First-principles data

orthorhombic Sn3Mo2Si (Fmm2) / DFT-HSE06 / density of states within about 0.2 eV of the Fermi level 0.247 states/eV per atom
orthorhombic GaZn2Cu (Pmm2) / DFT-PBEsol / bulk modulus 101 GPa
tetragonal RhRuSr2Ge2 (P-4m2) / DFT-PBEsol / resistivity at 300 K 42.6 μΩ cm
VSi2 (Fddd), -1% biaxial strain in the (100) plane / DFT-HSE06 (remark: without LO-TO splitting) / top optical phonon 522 cm⁻¹
rhombohedral Ga2Tl2Se3Te (R3m), (0001) plane strained biaxially by +2.4% / PBE0+SOC / calculated band gap 0.64 eV
hexagonal MoZnN2 (P6_3/mmc) / AM05 / calculated smallest direct gap 1.564 eV
Ti3Ge (Pm-3n) / DFT-r2SCAN / volume 15.9 Å³ per atom
Cd3ZnSe4 (Amm2) / DFT-HSE06 (remark: without LO-TO splitting) / top optical phonon 193 cm⁻¹
hexagonal Ga4Se3S (P6_3mc), (0001) plane strained biaxially by -2.4% / HSE06+D3(BJ) / calculated band gap 2.00 eV
rhombohedral InVO2 (R-3m) / vdW-DF-C09 / density of states within about 0.2 eV of the Fermi level 0.789 states/eV per atom / mean Fermi velocity 2.160 10⁵ m/s / spin polarisation near the Fermi level 82.98 % / largest spin moment on one atom 1.517 μB
orthorhombic Ni2ZnCa2 (Immm), (100) plane strained biaxially by +1.6% / OFR2 / volume 18.8 Å³ per atom
cubic NbAlSr2O6 (Fm-3m), (111) plane strained biaxially by +2% / HSE06+BSE / binding energy of the lowest direct exciton 0.685 eV / refractive index at 589 nm with excitons 2.190
rhombohedral NbAl2LiO6 (R3) / DFT-r2SCAN / lowest optical phonon at the zone centre (negative if imaginary) 233.6 cm⁻¹ / mean electronic relative permittivity 3.894 / long-wavelength refractive index (mean over directions) 1.973 / birefringence (extraordinary less ordinary index) -0.091
monoclinic CrCoCu2O4 (C2/m), (001) plane strained biaxially by +2.4% / HISS / volume 10.6 Å³ per atom
rhombohedral ScGa5InSb7 (R3m) / DFT-HSE06 / volume 30.8 Å³ per atom
monoclinic RbH2PO3S (Cm) / MACE-MPA-0 (machine-learned potential) / bulk modulus 23 GPa